{"formula": "Zn2CaBaO4", "sg": "P2_1/c", "xc": "r2SCAN", "formation energy [eV atom⁻¹]": -2.28}